Crystal & Space group & System & Functional & Remark & Result & measured \\
\hline
intermetallic PtAl & #12 & - & DFT (r2SCAN) & - & average volume per atom 15 Å^3/atom & - \\
CaTlInBr4 (calcium thallium indium bromide) & #8 & - & hybrid DFT (HSE06) & doubtful: two programs disagree under PBEsol & a-axis length 14.54 Å & - \\
Cu2CdGeSe2Te2 & #5 & - & DFT (PBEsol) & - & ΔEf -0.2 eV atom⁻¹ & - \\
intermetallic WTa2Mo3 & #35 & - & HSE12s & - & DOS within ~0.2 eV of EF 0.472 states/eV per atom & - \\
VMo3N4 (vanadium molybdenum nitride) & #164 & - & DFT (r2SCAN) & - & volumetric mass density 8.484 g/cm³; mean nearest-neighbour (NN) spacing 2.131 Å; a-axis length 2.831 Å; c 11.13 Å; mean distance between the vanadium site and the 6 closest atoms 2.099 Å & - \\
KLiS (potassium lithium sulfide) & #187 & - & PET-MAD-S 1.6+D3(BJ) (machine-learned potential) & without LO-TO splitting & ω_max(Γ) 411 cm-1 & - \\
SrGaN (strontium gallium nitride) & #129 & - & hybrid DFT (HSE06) & - & ΔEf -0.6 eV atom⁻¹ & - \\
2H-tungsten disulfide & #194 & +2.25% shear strain between [11-20] and [0001] & rev-vdW-DF2 & - & minimum optical phonon frequency ω_min at the Γ point (imaginary modes negative) 21.99 cm-1 & - \\
CdMg4S4Se & #160 & - & DFT (PBEsol) & without LO-TO splitting & ω_max(Γ) 385 cm-1 & - \\
In2GaAlP3As & #8 & - & OFR2 & - & calculated Eg 1.2 eV & - \\
anti-NiAs-type niobium nitride & - & +1.6% uniaxial strain along [0001], other dimensions held & DFT (PBEsol) & without LO-TO splitting & ω_max(Γ) 639 cm-1 & - \\
Sr2CoAuP (strontium cobalt gold phosphide) & #123 & - & DFT (PBEsol) & - & ΔEf -0.4 eV atom⁻¹ & - \\
ScGaAlN3 (scandium gallium aluminum nitride) & #44 & - & DD-r2SCANH & - & calculated lowest direct band-gap energy E_dir 3.627 eV & - \\
SnSiO4 & Cmmm & - & DFT (PBEsol) & without LO-TO splitting & ω_max(Γ) 826 cm-1 & - \\
Ti3HfCu2 & P4/mmm & on the lattice of Sc3HfCu2 & DFT (r2SCAN) & - & DOS within ~0.2 eV of EF 1.028 states/eV per atom; spin polarisation in the vicinity of the Fermi level 2.91 %; highest spin moment of any atom 1.010 Bohr magnetons; free-carrier plasma energy averaged over all directions 2.946 eV; ħω_p,ab 3.242 eV; intraband plasma energy for polarisation parallel to the c axis 2.240 eV & - \\
intermetallic ScPtNiZn & #119 & - & MACE-MPA-0 (machine-learned potential) & - & compression modulus 145 GPa & - \\
Cs2GeP2 & #72 & -2.4% biaxial strain in the (100) plane & hybrid DFT (HSE06) & - & average volume per atom 34 Å^3/atom & - \\
TiMo3Se2Te6 & #156 & - & optB88-vdW & - & DOS within ~0.4 eV of EF 0.325 states/eV per atom & - \\
Sr2BiTaO6 (strontium bismuth tantalum oxide) & #148 & - & SevenNet-0 (machine-learned potential) & - & shear modulus (VRH average) 45.34 GPa; modulus of elasticity (Hill average) 121.7 GPa; elastic constant C11 219.8 GPa; elastic constant C12 116.8 GPa; elastic constant C13 83.22 GPa; elastic constant C33 170.2 GPa & - \\
ScInAl2N4 (scandium indium aluminum nitride) & #10 & - & DFT (PBEsol) & - & minimum optical phonon frequency ω_min at the Γ point (imaginary modes negative) 152.0 cm-1; mean electronic dielectric constant ε∞ 7.624; average lattice thermal conductivity at 300 K 14.14 W m⁻¹ K⁻¹; lattice thermal conductivity (κxx + κyy + κzz)/3 at 300 K with one isotope per element 14.15 W m⁻¹ K⁻¹; n_avg (long-wavelength limit, mean over directions) 2.761 & - \\
Mg2Pd3Sb (magnesium palladium antimonide) & #164 & +2.4% biaxial strain in the (0001) plane & DFT (r2SCAN) & - & minimum optical phonon frequency ω_min at the Γ point (imaginary modes negative) 57.92 cm-1 & - \\
GaAlN2 (gallium aluminum nitride) & #8 & - & mTASK & - & calculated lowest direct band-gap energy E_dir 4.221 eV & - \\
CuAlSe2 (copper aluminum diselenide) & #84 & - & HSE06+BSE & - & BSE refractive index at 589 nm 2.469 & CuAlSe2 (chalcopyrite, I-42d): refractive index 2.6 \\
SiSe2 (silicon diselenide) & #164 & on the lattice of SiS2 & HSE06+D3(BJ) & - & calculated Eg 0.6 eV & unstrained SiSe2 (phase not stated): band gap 2.4 eV \\